Simulation summary

Within r2SCAN-D4//ωB97X-D3(BJ), the product complex of the gas-phase protolysis YCp3 + HI → YCp2I + CpH (singlet) (remark: not checked against measurements) is found to have an enthalpy relative to the separated reactants at 298 K of -107.0 kJ/mol. Within ωB97M-V//ωB97X-D3(BJ), the reactant complex of the gas-phase reaction Hf(CH3O)(MeCp)2(CH3) + Si(O)(OSiH3)2 → Hf(OSi(CH3)(OSiH3)2)(CH3O)(MeCp)2 (singlet; second reactant: a molecular model of a silanone, which is an Si=O; surface modeled: silica) (remark: not checked against measurements) is found to have an enthalpy relative to the separated reactants at 298 K of -101.9 kJ/mol. Within r2SCAN-D4//ωB97X-D3(BJ), the pre-abstraction complex for ZrF₄ + SiCl₃ → ZrF₃ + SiCl₃F (gas phase) (spin-1/2 state) (remark: not checked against measurements) is found to have an enthalpy relative to the separated reactants at 298 K of -19.5 kJ/mol. the reactant complex of the gas-phase ligand exchange Nb((CH3)3CN)(N(CH3)2)3 + Al(CH3)2Cl → Nb((CH3)3CN)(N(CH3)2)2Cl + Al(N(CH3)2)(CH3)2 (total electron spin 0) was studied in PW6B95-D3(BJ)//ωB97X-D3(BJ) (remark: not checked against measurements), where its enthalpy relative to the separated reactants at 298 K equals -154.7 kJ/mol. the product complex of the gas-phase ligand exchange Al(CH3)F2 + Al(CH3)3 → Al(CH3)2F + Al(CH3)2F (total electron spin 0) was studied in r2SCAN-D4//ωB97X-D3(BJ) (remark: not checked against measurements), where its enthalpy relative to the separated reactants at 298 K equals -203.1 kJ/mol. the product complex (PC) for the abstraction Al(CH₃)₂Cl(g) + NH₂(g) → Al(CH₂)(CH₃)Cl(g) + NH₃(g) (spin-1/2 state) was studied in PW6B95-D3(BJ)//ωB97X-D3(BJ) (remark: not checked against measurements), where its enthalpy relative to the separated reactants at 298 K equals -140.1 kJ/mol. the product complex of the gas-phase protolysis Rh(MeCp)(chd) + N2H4 → Rh(NH2NH)(chd) + MeCpH (singlet; MeCpH: 1-methylcyclopentadiene, chd: 1,3-cyclohexadiene) was studied in r2SCAN-D4//ωB97X-D3(BJ) (remark: not checked against measurements), where its enthalpy relative to the separated reactants at 298 K equals 66.3 kJ/mol. the product complex for the gas-phase silylation reaction Co(CH₂CHCH₂)(CO)₃ + SiHCl₃ → Co(SiCl₃)(CO)₃ + CH₃CHCH₂ (total electron spin 0) was studied in ωB97M-V//ωB97X-D3(BJ) (remark: not checked against measurements), where its enthalpy relative to the separated reactants at 298 K equals -87.9 kJ/mol. Within PBE0-D3(BJ)//ωB97X-D3(BJ), the pre-reaction complex of the gas-phase ligand exchange Mo(CH₃)F₅ + Al(CH₃)₃ → Mo(CH₃)₂F₄ + Al(CH₃)₂F (total electron spin 0) (remark: not checked against measurements) is found to have an enthalpy relative to the separated reactants at 298 K of -37.6 kJ/mol. Within PBE0-D3(BJ)//ωB97X-D3(BJ), the product complex of the gas-phase ligand exchange SnCl2 + AlI3 → SnClI + AlClI2 (singlet) (remark: not checked against measurements) is found to have an enthalpy relative to the separated reactants at 298 K of -156.1 kJ/mol. an intermediate of the gas-phase ligand exchange Hf(N(CH3)2)4 + AlCl3 → Hf(N(CH3)2)3Cl + Al(N(CH3)2)Cl2 (singlet, with both the reactant and the product bonds) was studied in r2SCAN-D4//ωB97X-D3(BJ) (remark: not checked against measurements), where its enthalpy relative to the separated reactants at 298 K equals -207.6 kJ/mol. Within r2SCAN-D4//ωB97X-D3(BJ), the reactant complex of the gas-phase insertion ScCp2Cl + SiH2 → Sc(SiH2Cl)Cp2 (total electron spin 0) (remark: not checked against measurements) is found to have an enthalpy relative to the separated reactants at 298 K of -129.6 kJ/mol. Within ωB97M-V//ωB97X-D3(BJ), the reactant adduct in the vapor-phase protolysis step Mo(NH₂)Cl₄ + NH₃ → Mo(NH₂)₂Cl₃ + HCl (spin-1/2 state) (remark: not checked against measurements) is found to have an enthalpy relative to the separated reactants at 298 K of -94.8 kJ/mol. the post-reactive complex for AlH(CH₃)₂ + BBr₃ → AlH(CH₃)Br + BBr₂CH₃ (ligand exchange, gas phase) (total electron spin 0) was studied in ωB97M-V//ωB97X-D3(BJ) (remark: not checked against measurements), where its enthalpy relative to the separated reactants at 298 K equals -232.6 kJ/mol. the reactant adduct of the vapor-phase abstraction step Ga(C₂H₅)₃ + O → Ga(CH₃CH)(C₂H₅)₂ + OH (in the S = 1 spin state) was studied in PBE0-D3(BJ)//ωB97X-D3(BJ) (remark: not checked against measurements), where its enthalpy relative to the separated reactants at 298 K equals -154.3 kJ/mol. the post-reactive complex for WOF₄ + Ga(CH₃)₃ → WO(CH₃)F₃ + Ga(CH₃)₂F (ligand exchange, gas phase) (total electron spin 0) was studied in PBE0-D3(BJ)//ωB97X-D3(BJ) (ωB97X-V for some structures) (remark: not checked against measurements), where its enthalpy relative to the separated reactants at 298 K equals -83.8 kJ/mol. Within PBE0-D3(BJ)//ωB97X-D3(BJ), the prereaction complex for gas-phase formation of RhH(SiCl₃)Cl(PF₃) from RhCl(PF₃) and SiHCl₃ by oxidative addition (OA) (in the S = 1 spin state) (remark: not checked against measurements) is found to have an enthalpy relative to the separated reactants at 298 K of -43.7 kJ/mol. Within PBE0-D3(BJ)//ωB97X-D3(BJ), the reactant complex of the gas-phase ligand exchange MoBr4 + BCl3 → MoBr3Cl + BBrCl2 (triplet) (remark: not checked against measurements) is found to have an enthalpy relative to the separated reactants at 298 K of -11.6 kJ/mol. the reactant complex of the gas-phase abstraction ScCp2Cl + SiH3 → ScCp2 + SiH3Cl (spin-1/2 state) was studied in PW6B95-D3(BJ)//ωB97X-D3(BJ) (remark: not checked against measurements), where its enthalpy relative to the separated reactants at 298 K equals -50.8 kJ/mol. Within ωB97M-V//ωB97X-D3(BJ), the reactant complex of the gas-phase abstraction Ir(Me-amd)(CO)2 + NH2 → Ir(CH3NC(CH3)NCH2)(CO)2 + NH3 (doublet; Me-amd: N,N'-dimethylacetamidinate) (remark: not checked against measurements) is found to have an enthalpy relative to the separated reactants at 298 K of -42.8 kJ/mol. the reactant complex of the gas-phase reaction Mo((CH3)3CN)2(N(CH3)2)2 + SiH3OH → Mo((CH3)3CN)2(N(CH3)2)(OSiH3) + HN(CH3)2 (singlet; second reactant: a molecular model of a lone silanol, in its smallest model; surface modeled: silica) was studied in r2SCAN-D4//ωB97X-D3(BJ) (remark: not checked against measurements), where its enthalpy relative to the separated reactants at 298 K equals -38.3 kJ/mol. an intermediate of the gas-phase ligand exchange Ni(CH2CHCH2)Cp + Al(C2H5)3 → Ni(C2H5)Cp + Al(CH2CHCH2)(C2H5)2 (singlet, with both the reactant and the product bonds) was studied in ωB97M-V//ωB97X-D3(BJ) (remark: not checked against measurements), where its enthalpy relative to the separated reactants at 298 K equals -15.8 kJ/mol. an intermediate of the gas-phase ligand exchange ScCp3 + AlCl3 → ScCp2Cl + AlCpCl2 (singlet, with both the reactant and the product bonds) was studied in PW6B95-D3(BJ)//ωB97X-D3(BJ) (remark: not checked against measurements), where its enthalpy relative to the separated reactants at 298 K equals -150.3 kJ/mol. Within ωB97M-V//ωB97X-D3(BJ), an intermediate in the gas-phase reaction PtCl₂(CO)₂ + SiHCl₃ → Pt(SiCl₃)Cl(CO)₂ + HCl (spin singlet, Pt-Cl retained and Pt-Si formed, other reacting bonds absent) (remark: not checked against measurements) is found to have an enthalpy relative to the separated reactants at 298 K of 27.3 kJ/mol. the pre-reaction complex of the gas-phase ligand exchange TiH₂F₂ + AlH₃ → TiH₃F + AlH₂F (total electron spin 0) was studied in PBE0-D3(BJ)//ωB97X-D3(BJ) (remark: not checked against measurements), where its enthalpy relative to the separated reactants at 298 K equals -157.2 kJ/mol. the prereaction complex for gas-phase formation of IrH(OH)Cl₃ from IrCl₃ and H₂O by oxidative addition (OA) (in the S = 1 spin state) was studied in PBE0-D3(BJ)//ωB97X-D3(BJ) (remark: not checked against measurements; strong spin-orbit coupling is left out), where its enthalpy relative to the separated reactants at 298 K equals -102.4 kJ/mol. an intermediate of the gas-phase oxidative addition RhCl3 + GeH4 → RhH(GeH3)Cl3 (singlet, with both the old and the new bonds) was studied in r2SCAN-D4//ωB97X-D3(BJ) (remark: not checked against measurements; a ground state's spin is unsure), where its enthalpy relative to the separated reactants at 298 K equals -58.7 kJ/mol. a gas-phase intermediate of the ligand exchange MoCl₅ + Al(N(CH₃)₂)3 → Mo(N(CH₃)₂)Cl₄ + Al(N(CH₃)₂)2Cl (doublet (S = 1/2), with the breaking bond not yet broken and the forming bond already formed) was studied in ωB97M-V//ωB97X-D3(BJ) (ωB97X-V for some structures) (remark: not checked against measurements), where its enthalpy relative to the separated reactants at 298 K equals -154.0 kJ/mol. Within r2SCAN-D4//ωB97X-D3(BJ), the reactant complex of the gas-phase oxidative addition NbHCp2 + SiH2Cl2 → NbH2(SiHCl2)Cp2 (triplet) (remark: not checked against measurements) is found to have an enthalpy relative to the separated reactants at 298 K of -16.0 kJ/mol. the product complex for the gas-phase abstraction reaction Si(OCH₃)₄ + O → Si(OCH₂)(OCH₃)₃ + OH (in the S = 1 spin state) was studied in ωB97M-V//ωB97X-D3(BJ) (remark: not checked against measurements), where its enthalpy relative to the separated reactants at 298 K equals -42.2 kJ/mol. the reactant complex of the gas-phase protolysis MoCp2Cl2 + N2H4 → Mo(NH2NH)CpCl2 + CpH (total electron spin 0) was studied in ωB97M-V//ωB97X-D3(BJ) (remark: not checked against measurements), where its enthalpy relative to the separated reactants at 298 K equals -36.5 kJ/mol. the product complex of the gas-phase protolysis Nb(N(CH3)2)5 + N2H4 → Nb(N(CH3)2)4(NH2NH) + HN(CH3)2 (singlet) was studied in ωB97M-V//ωB97X-D3(BJ) (remark: not checked against measurements), where its enthalpy relative to the separated reactants at 298 K equals -48.6 kJ/mol.